Simulation summary

PBEsol gives an orthorhombic beryllium silicon nitride(100) slab [#33] (5.0 Å film) a surface energy of 2.2 J/m2.
WC gives a GaPdMg(100) slab [#107] (6.5 Å film) (remark: doubtful: it includes the strain energy of another functional's geometry) a surface energy of 1.4 J/m2.
PBEsol gives a SnCo4Sc5(110) slab [#123] (4.3 Å film) a surface energy of 1.4 J/m2.
PET-OMAD-S (machine-learned potential) predicts that a Cu8Ir(110) slab [#139] (10.8 Å film) has a surface energy of 1.8 J/m2.